When CaYCuTe2Se (Cmcm) is calculated with r2SCAN+rVV10, the elastic constant C44 is 16.8 GPa, the elastic constant C55 is 25.4 GPa and the elastic constant C66 is 38.8 GPa. When Gd3NiAlS7 (P63) is calculated with r2SCAN, the elastic constant C11 is 113 GPa, the elastic constant C12 is 34.5 GPa, the elastic constant C13 is 48.5 GPa, the elastic constant C33 is 107 GPa and the elastic constant C44 is 39.5 GPa. We ran r2SCAN on Sc5MgCu4 (P4/mmm) and found that its elastic constant C11 is 128 GPa, its elastic constant C12 is 56.1 GPa, its elastic constant C13 is 58.7 GPa, its elastic constant C33 is 103 GPa, its elastic constant C44 is 55.5 GPa and its elastic constant C66 is 45.7 GPa. When ZrTaRu2Si2 (Pm) is calculated with r2SCAN, the elastic constant C11 is 373 GPa, the elastic constant C12 is 191 GPa, the elastic constant C13 is 147 GPa, the elastic constant C22 is 302 GPa, the elastic constant C23 is 175 GPa and the elastic constant C33 is 380 GPa. We ran r2SCAN on La2Ru2Si2C (C2/m) and found that its elastic constant C46 is 1.7 GPa. When SnF4 (I41/amd) is calculated with r2SCAN, the elastic constant C11 is 265 GPa, the elastic constant C12 is 49.4 GPa, the elastic constant C13 is 44.8 GPa, the elastic constant C33 is 71.8 GPa, the elastic constant C44 is 31.8 GPa and the elastic constant C66 is 34.2 GPa. We ran r2SCAN on NiAuSb2 (P-3m1) and found that its elastic constant C11 is 151 GPa, its elastic constant C12 is 88.6 GPa, its elastic constant C13 is 71.1 GPa, its elastic constant C33 is 166 GPa, its elastic constant C44 is 22.0 GPa and its elastic constant C14 is 6.5 GPa. We ran r2SCAN on Cu5AgZn2 (Amm2) and found that its elastic constant C44 is 38.4 GPa, its elastic constant C55 is 36.1 GPa and its elastic constant C66 is 33.8 GPa. We ran r2SCAN on ErIr3B2 (P6/mmm) and found that its elastic constant C11 is 482 GPa, its elastic constant C12 is 134 GPa, its elastic constant C13 is 209 GPa, its elastic constant C33 is 356 GPa and its elastic constant C44 is 137 GPa. We ran r2SCAN on K2Ca4USi4O16 (P-1) and found that its elastic constant C45 is 7.7 GPa, its elastic constant C46 is -1.7 GPa and its elastic constant C56 is -3.1 GPa. When Sc2Co3Pt (R-3m) is calculated with r2SCAN, the elastic constant C11 is 266 GPa, the elastic constant C12 is 124 GPa, the elastic constant C13 is 90.1 GPa, the elastic constant C33 is 231 GPa, the elastic constant C44 is 65.6 GPa and the elastic constant C14 is 16.0 GPa. When C8H8O4F2 (P-1) is calculated with r2SCAN+rVV10, the elastic constant C44 is 9.5 GPa, the elastic constant C55 is 11.7 GPa, the elastic constant C66 is 16.3 GPa, the elastic constant C14 is -7.2 GPa, the elastic constant C15 is 6.8 GPa and the elastic constant C16 is -8.6 GPa. We ran r2SCAN on Y2P4O13 (C2221) and found that its elastic constant C44 is 29.8 GPa, its elastic constant C55 is 42.7 GPa and its elastic constant C66 is 17.2 GPa. When In5Sn (C2/m) is calculated with r2SCAN, the elastic constant C46 is 1.4 GPa. When TaAs (I41md) is calculated with r2SCAN, the elastic constant C11 is 316 GPa, the elastic constant C12 is 155 GPa, the elastic constant C13 is 125 GPa, the elastic constant C33 is 263 GPa, the elastic constant C44 is 99.3 GPa and the elastic constant C66 is 185 GPa. When SrGaIrO5 (C2/c) is calculated with r2SCAN (remark: elastically unstable), the elastic constant C44 is 16.1 GPa, the elastic constant C55 is 80.5 GPa, the elastic constant C66 is 42.3 GPa, the elastic constant C15 is 55.2 GPa, the elastic constant C25 is 15.6 GPa and the elastic constant C35 is -15.1 GPa. When Ir2Zn2B (Cmcm) is calculated with r2SCAN, the elastic constant C11 is 476 GPa, the elastic constant C12 is 120 GPa, the elastic constant C13 is 127 GPa, the elastic constant C22 is 342 GPa, the elastic constant C23 is 174 GPa and the elastic constant C33 is 306 GPa. We ran r2SCAN on SrNiTiS3 (P21/m) and found that its elastic constant C11 is 95.1 GPa, its elastic constant C12 is 43.5 GPa, its elastic constant C13 is 55.7 GPa, its elastic constant C22 is 153 GPa, its elastic constant C23 is 43.5 GPa and its elastic constant C33 is 129 GPa. We ran r2SCAN on La4Pd12Ag (Im-3m) and found that its elastic constant C11 is 153 GPa, its elastic constant C12 is 98.4 GPa and its elastic constant C44 is 24.0 GPa. We ran r2SCAN on BaLaInO4 (Pca21) and found that its elastic constant C44 is 48.2 GPa, its elastic constant C55 is 51.9 GPa and its elastic constant C66 is 50.5 GPa. We ran r2SCAN on Hf3CoN (Cmcm) and found that its elastic constant C11 is 343 GPa, its elastic constant C12 is 113 GPa, its elastic constant C13 is 98.6 GPa, its elastic constant C22 is 295 GPa, its elastic constant C23 is 115 GPa and its elastic constant C33 is 330 GPa. We ran r2SCAN on LaHfTa3O11 (C2) and found that its elastic constant C46 is -1.5 GPa. We ran r2SCAN+U on Ag7NiF12 (R-3) and found that its elastic constant C15 is -2.7 GPa. When MnTaSe4 (C2/m) is calculated with r2SCAN+rVV10, the elastic constant C46 is -6.6 GPa.